LAK on r2SCAN geometries run on amorphous indium gallium oxide with an atomic In:Ga ratio of 1:5, O atom (bonded to 1 In and 2 Ga; 2.62 Å from the defect) at interstitial H (charge -1; as H on metal; nearest metals Ga at 1.6 Å, Ga at 2.9 Å, In at 3.4 Å, In at 3.4 Å and Ga at 3.5 Å) (remark: such values missed their lab check; a learned potential made the glass; usually not the lowest form at this charge) finished: quadrupole coupling C_Q of ¹⁷O = 5.81 MHz
HSE06 + one-dimensional multiphonon theory run on wurtzite ZnO (P6₃mc), P incorporated on the O sublattice, net spin 0 μB at charge +1 and 1 μB at charge 0 (remark: one charge is never the lowest (negative U); a lower electronic state was found; one vibration describes it poorly; other routes probably dominate; such values missed their lab check badly, and real capture can be far faster) finished: direct multiphonon capture cross-section at 300 K (electron capture at charge +1) = 4.5e-23 cm², direct multiphonon capture cross-section at 450 K (electron capture at charge +1) = 5.7e-21 cm², direct multiphonon capture coefficient at 300 K (electron capture at charge +1) = 1e-15 cm³/s, activation energy of the capture cross-section near 300 K (electron capture at charge +1) = 0.38 eV
r²SCAN run on Hf₀.₅Zr₀.₅O₂ (polar orthorhombic, No. 29) doped with Al and P on 3.12% and 3.12% of the cation sites respectively, stress-free, one quasi-random Hf15Zr15AlPO64 cell, uniform polarization reversal through the tetragonal structure (remark: the same calculation in r2SCAN+rVV10 missed its lab check; the tetragonal structure is distorted; real films switch at far lower fields) finished: intrinsic coercive field from the path's steepest slope (forward) = 44.3 MV/cm, intrinsic coercive field from the path's steepest slope (backward) = 21.5 MV/cm
B3LYP-D4/C-PCM with 12 explicit outer waters run on [Rh(NO₃)(H₂O)₅]²⁺ complex in water, octahedral, singlet, ligand bound by 1 O; ligand, in any protonation state: nitrate finished: mean bond length from Rh to the ligand's O = 2.043 Å, mean bond length from Rh to water = 2.045 Å, number of hydrogen bonds donated to the outer waters = 9, number of hydrogen bonds accepted from the outer waters = 3
ωB97M-V/SMD//B3LYP-D4 with no outer waters run on aqueous conversion of [Pb(C2H3O2)(OH)(H2O)] (roughly seesaw, singlet, ligand bound by 2 carboxyl O) to [Pb(C2H3O2)(OH)(H2O)2] (square pyramidal, singlet, ligand bound by 2 carboxyl O), balanced by liquid water; ligand, in any protonation state: acetate (remark: not checked against measurements) finished: standard Gibbs energy change at 25 °C = 8.6 kJ/mol
harmonic transition-state theory on rev-vdW-DF2 run on MoCl₄* + SiI₃* → MoCl₃* + SiClI₃* step on the (110) surface of Mo₅Si₃ with Si termination (remark: this method missed its lab check on barriers; close to its periodic image, so may depend on the cell's size; the barrier may be far too high, as the path may not begin at the reactant's lowest pose; the path may not begin at the reactant's pose; only an estimate, as no saddle converged; further bonds break past the saddle) finished: log10 of the backward rate constant in s⁻¹ (300 °C, per site at unit coverages) = -15.4
optB86b-vdW run on bilayer of SnSSe (S-Sn-Se from the bottom) in AbC CaB stacking, sites lettered from the bottom, anions in capitals (remark: not checked against measurements; sensitive to the choice of valence shells) finished: energy relative to AbC AbC stacking = 92.33 meV per unit cell, interlayer spacing between the facing atomic planes = 3.709 Å
HISS run on N-vacancy defect near the interface between SiO₂ and GaN(11̄00), 6.2 Å into the GaN from interface 1, at a site bonded to 4 Ga (remark: one site in one model; a metastable level in HSE06; the same calculation in HSE06 missed its lab check) finished: transition level above valence band of GaN (+3/+2) = 0.82 eV, transition level above valence band of GaN (+2/+1) = 0.79 eV
HSE06 on r2SCAN geometries run on Ge (Fd-3m) with Be on 1.56% of the Ge sites (6.8×10²⁰ cm⁻³), periodic array of neutral dopants, at the undoped r2SCAN lattice, no spin-orbit coupling, conduction band edge taken at L (remark: this method missed its lab check) finished: rise of the absorption edge = 0.847 eV, optical effective mass of the holes = 0.314 m_e, unscreened plasma energy = 2.45 eV
r²SCAN run on WS2, recoiling W atom, 2H polytype, bonded to 6 S, 150-atom cell at 0 K, at r2SCAN+rVV10's lattice, kicked about 3° off [-1010], 38° from pointing at a bonded neighbour, on a line that passes 1.5 Å from the S atom 1.9 Å ahead, one trajectory after a recoil of 32.6 eV (remark: not checked against measurements; run without spin, though a magnetic state lies lower) finished: energy stored in the relaxed damage = 10.33 eV
ωB97X-D3(BJ) run on the transition state of the gas-phase protolysis NbBr5 + CH3CH(CH3)OH → Nb(CH3CH(CH3)O)Br4 + HBr, singlet path finished: H-Br distance (forming bond) = 1.57 Å, H-Br Mayer bond order (forming bond) = 0.66
ωB97X-D3(BJ) run on gas-phase oxidative addition Ir(EtCp)(CO) + NH3 → IrH(EtCp)(NH2)(CO) finished: activation entropy at 298 K and 1 bar (from separated reactants, singlet path) = -167.0 J/(mol K), zero-point contribution to the activation enthalpy (from separated reactants, singlet path) = -1.7 kJ/mol
HSE06 band edges on the r2SCAN+rVV10 line-up run on short-circuited TiN(111)/wz-Al₀.₆₇Sc₀.₃₃N(0001)/TiN(111) heterostructure with each electrode terminated by its Ti plane, 8 cation planes thick, ordered alloy with zigzag chains of the rarer cation, rock-salt TiN strained to fit the film, abrupt single-domain model, with 1 N removed and 1 O added for each outermost cation at its top interface, polarized toward the top interface (remark: this method missed its lab check; the electrode is strained by up to 5.6%; a band edge is near the Fermi level in r2SCAN+rVV10, so carriers may spill into the film) finished: electron barrier (interface that the polarization points away from) = 0.80 eV, electron barrier (interface that the polarization points toward) = 0.39 eV, hole barrier (interface that the polarization points away from) = 3.23 eV, hole barrier (interface that the polarization points toward) = 3.65 eV
r²SCAN run on α-Al₂O₃, La–vacancy complex (La_Al–V_O), in its lowest form at each charge (remark: not checked against measurements) finished: relaxation volume (charge +2, Fermi level at the valence band top) = 15.8 Å³, relaxation volume (charge +2, Fermi level at the conduction band bottom) = 31.7 Å³, slope of the formation energy with tensile biaxial strain in the (001) plane (charge +2, Fermi level at the valence band top) = -121 meV/%, slope of the formation energy with tensile strain under uniaxial stress along [100] (charge +2, Fermi level at the valence band top, minimum over orientations) = -65 meV/%, slope of the formation energy with tensile strain under uniaxial stress along [100] (charge +2, Fermi level at the valence band top, maximum over orientations) = -12 meV/%
r²SCAN run on zinc-blende GaAs, Mg–Li complex (Mg_Ga–Liᵢ), charge 0, C2v symmetry, local vibrational mode: the 6th highest of 6 (remark: may lie within the host's longitudinal optical band) finished: harmonic wavenumber = 295 cm-1
LAK on r2SCAN geometries run on amorphous In-Zn oxide (In:Zn = 1:2), O atom (bonded to 3 In; to 2 In and 2 Zn without the defect; 2.24 Å from the defect) at interstitial H (charge +1; as a hydroxyl; nearest metals In at 2.5 Å, In at 2.5 Å, In at 2.6 Å, In at 2.7 Å and In at 3.5 Å) (remark: such values missed their lab check; a learned potential made the glass; includes a lasting rearrangement of the glass) finished: quadrupole coupling C_Q of ¹⁷O = 4.77 MHz
HSE06 run on 3R-MoS2 (R3m), Mn on Mo's site (remark: a charge may not be stable; this method missed its lab check) finished: lowest stable charge = -2 e
r2SCAN+rVV10 on rev-vdW-DF2 geometries run on (0001) face of bare ruthenium, ordered monolayer of the amine C18H39N (R-NH2 → RNH2*, R = octadecyl), 4.54 molecules per nm², 2 per cell (remark: this kind of calculation missed its lab check; such changes were mostly too negative) finished: change in work function on coating = -3.09 eV
RPBE ΔSCF on r2SCAN+rVV10 geometries run on bare, unpassivated (001) surface of the C54 polymorph of TiSi₂, C atom (bonded to 3 H and C, and to Ti of the surface) of intact adsorbed SiH3(NiPr2), coverage 0.64 per nm² (remark: its lab check passed, but had no case like this; the thin slab distorts; the surface is metastable, as it has a lower form; a bond of the surface opens) finished: core-level C 1s binding energy (from the Fermi level, calibrated to one measured line) = 285.04 eV
r2SCAN-D4//ωB97X-D3(BJ) run on metathesis reaction TiBr₄ + In(CH₃)₃ → Ti(CH₃)Br₃ + In(CH₃)₂Br in the gas phase (remark: not checked against measurements; part of the path wasn't followed, so the barrier may be higher) finished: transition-state enthalpy at 298 K (relative to the separated reactants, singlet path) = 4.2 kJ/mol
r2SCAN+rVV10//rev-vdW-DF2 run on reaction SiH2I2* → SiH2I* + I* on Si-terminated MnP-type RhSi(011) (axes b < a < c) precovered with 4.4 CH2CHCH2 per nm², 1.58 nm² cell (remark: the same calculation in rev-vdW-DF2 missed its lab check on clean surfaces' barriers; the layer rearranges into a higher form than its reference, and a lower one may exist; a lower path may have been missed; the saddle is mainly another motion than the bond's breaking) finished: activation barrier from the adsorbed reactant = 1.88 eV, reverse activation barrier from the separately adsorbed products = 2.46 eV, energy of the transition state relative to the gas-phase reactant = 1.36 eV
r²SCAN run on C interstitial near the amorphous HfO₂/amorphous InGaZn₄O₇ interface, 4.5 Å into the amorphous InGaZn4O7 from interface 2, bonded to 3 O at charge +4, bonded to 1 Ga + 2 O at charge +2, Fermi level at the VBM of amorphous InGaZn4O7, against graphite (remark: one site in one model; includes a wider rearrangement of the stack; the defect moves or rebonds away from this site; not converged with the cell's size; not checked against measurements) finished: formation energy (charge +3) = -2.48 eV
r²SCAN run on amorphous In-Ga oxide (In:Ga = 1:1), 19 O atoms (those within 4 Å of the defect) at an O vacancy with one H 3.2 Å away (charge -1; as H on metal; the missing O was bonded to 3 In and 1 Ga; the metals nearest to the vacant site are Ga at 1.7 Å, In at 1.8 Å, In at 2.5 Å, Ga at 3.6 Å and Ga at 3.7 Å) (remark: not checked against measurements; a learned potential made the glass; metals trap two of the electrons, and in HSE06 such forms are almost never as stable as charge +1; without the cell's charged background, about 0.2 eV higher per unit of positive charge) finished: mean initial-state O 1s binding-energy shift (relative to the same atoms without the defect) = -0.04 eV
HSE06-D3(BJ)//r2SCAN+rVV10 run on hydroxylated (1̄11) surface of monoclinic HfO₂, bearing 2.3 terminal and 2.3 bridging OH groups per square nanometre, reaction Co(CO)3(NO) → Co(CO)2(NO)* + CO (neutral ligand's displacement), 1.31 nm² cell (remark: not checked against measurements; its electronic state is in doubt) finished: reaction energy (from the separated reactants to the separated products) = 0.06 eV, reaction energy (from the separated reactants to the adsorbed products, before desorption) = -0.19 eV, desorption energy of the gaseous product = 0.26 eV
B3LYP-D4/C-PCM run on fourth transition state in the aqueous cleavage of the Si-Si bond of SiF3-Si(SiH3)2GeH3 (a cluster model of SiGe) by OH⁻, 3 further explicit waters, etchant at 1 mol/L, associative path; at this point: H transfer finished: Si-Si distance (bond to the leaving group) = 4.112 Å, magnitude of the imaginary frequency = 1039 cm-1
r²SCAN run on a-In–Ga–Zn–O with cation ratio In:Ga:Zn = 1:1:2, Zn atom (bonded to 4 O; 2.43 Å from the defect) at interstitial H (charge +1; as a hydroxyl; nearest metals Zn at 2.4 Å, In at 2.6 Å, In at 2.7 Å, Zn at 2.9 Å and Zn at 3.0 Å) (remark: not checked against measurements; a learned potential made the glass; without the cell's charged background, about 0.2 eV higher per unit of positive charge; with the core hole its sign may differ) finished: initial-state Zn 1s binding-energy shift (relative to its element's mean in the defect-free film) = -0.12 eV, initial-state Zn 1s binding-energy shift (relative to the same atom without the defect) = 0.43 eV
PBEsol at r2SCAN's lattice run on wurtzite GaN, Zn–F complex (Zn_Ga–Fᵢ), charge -1, Cs symmetry, local vibrational mode: the 3rd highest of 6, mostly of atoms other than the defect's F (remark: may lie within the host's longitudinal optical band) finished: harmonic wavenumber = 729 cm-1
binary-encounter-Bethe (BEB) theory on G0W0 levels//ωB97X-D3(BJ) run on gaseous n-Si4H10, name: tetrasilane (remark: this method missed its lab check) finished: peak total electron-impact ionization cross section = 18.4 Å²
r²SCAN run on amorphous In-Ga oxide (In:Ga = 3:1), O atom (bonded to 4 In; 2.80 Å from the defect) at an O vacancy holding one H (charge +1; as H on metal; the missing O was bonded to 3 In and 1 Ga; nearest metals In at 2.1 Å, Ga at 2.2 Å, In at 2.2 Å, In at 2.5 Å and In at 3.4 Å) (remark: not checked against measurements; a learned potential made the glass; without the cell's charged background, about 0.2 eV higher per unit of positive charge; with the core hole its sign may differ) finished: initial-state O 1s binding-energy shift (relative to its element's mean in the defect-free film) = 0.00 eV, initial-state O 1s binding-energy shift (relative to the same atom without the defect) = 0.30 eV
r2SCAN+rVV10//rev-vdW-DF2 run on reaction Al(hfac)Cl2* → Al(hfac)Cl* + Cl* on Al/Cu-terminated θ-CuAl2(101), hfac: hexafluoroacetylacetonate (remark: this method puts whole depositions too far uphill; the surface itself rearranges) finished: reaction energy (each species adsorbed separately) = -0.73 eV
RPBE on PBEsol geometries run on Pt (Fm3̄m), Hf_Pt at the 60° 1/2⟨110⟩ dislocation, Burgers vector 1/2⟨110⟩, line along ⟨110⟩, glide plane (111), one defect per 8.3 Å of line (remark: the same calculation in r2SCAN missed its lab check in other metals) finished: binding energy to the dislocation (positive if they attract) = 0.20 eV
r²SCAN run on a-In–Ga–Zn–O with cation ratio In:Ga:Zn = 3:2:1, Ga atom (bonded to 5 O; 2.84 Å from the defect) at interstitial H (charge -1; as H on metal; nearest metals Ga at 1.7 Å, Ga at 1.9 Å, Ga at 2.8 Å, Ga at 2.9 Å and In at 3.3 Å) (remark: not checked against measurements; a learned potential made the glass; usually not the lowest form at this charge; without the cell's charged background, about 0.2 eV higher per unit of positive charge; with the core hole its sign may differ) finished: initial-state Ga 1s binding-energy shift (relative to its element's mean in the defect-free film) = -0.13 eV, initial-state Ga 1s binding-energy shift (relative to the same atom without the defect) = -0.02 eV